Computed values

* Sr2Sn4Te5S (C2/m): LDA cell volume per atom 30.8 Å^3/atom